Calculated properties

[r2SCAN] Be2Ac2SiO7 in P-421m: Be–O nearest-neighbor distance = 1.57 Å, Si–O nearest-neighbor distance = 1.65 Å, Ac–O nearest-neighbor distance = 2.43 Å